compound, symmetry, method, remark, highest optical phonon frequency at Γ [cm⁻¹]
AgGe2SiP4, Fmm2, DFT-PBEsol, without LO-TO splitting, 471
TaPtGa, F-43m, DFT (r2SCAN), without LO-TO splitting, 200